Computed values

When fcc Tm is calculated with r2SCAN, the 5d-projected local density of states at the Fermi level per eV per thulium atom is 1.32. We ran r2SCAN on La2Cu3In [Fmmm, #69] and found that its bulk resistivity times mean free path along the axis where the product is largest is 26.1 ×10⁻¹⁶ Ω m². When Ba2PtIn2 [C2/m, #12] is calculated with r2SCAN, the number of electrons in occupied 5p states per In atom is 2.5 and the indium 5p band centre (filled states only, Fermi level at zero) is -1.83 eV. When YPdP [Pnma] is calculated with r2SCAN, the calculated band-gap energy is 0.00 eV. When CaRhIO6 [P-31c, #163] is calculated with r2SCAN, the calculated lowest direct bandgap including spin-orbit interaction is 2.32 eV. When Na2ZrSnSe4 [P2/m] is calculated with r²SCAN+rVV10, the DOS(E_F) is 0.082 per eV per atom. When BaAlOsO6 [P312, #149] is calculated with r2SCAN, the unsigned on-site spin magnetic moment (Os, w/ SOC) is 0.40 μB. When Y2Bi [I4/mmm] is calculated with r²SCAN+rVV10, the second-order elastic constant C11 is 83.9 GPa, the second-order elastic constant C12 is 38.0 GPa, the second-order elastic constant C13 is 34.4 GPa, the second-order elastic constant C33 is 130 GPa, the second-order elastic constant C44 is 30.0 GPa and the second-order elastic constant C66 is 48.0 GPa.